crystal; symmetry; theory; result
CoFe2V3(PO4)6; P1; r2SCAN+U; magnetisation 0.11 T
MoNiPt2; I4/mmm; r²SCAN; "magnetisation 0.072 T; spin polarisation at Fermi level 8 %"
NbFePt3; C2/c; r²SCAN; "magnetisation 0.49 T; spin polarisation at Fermi level -24 %"
KBePuSe3; P2_1/m; r2SCAN+rVV10; magnetisation 0.35 T
VSe2O6; P4cc; r2SCAN+U; magnetisation 0.047 T
Ni3TiSn2(PO4)6; R3; r2SCAN+U; magnetisation 0.054 T
K4Y3NpS8; R-3m; r2SCAN+rVV10; magnetisation 0.11 T
Ag2PbCuBr6; P1; r2SCAN+rVV10; "magnetisation 0.041 T; spin polarisation at Fermi level -58 %"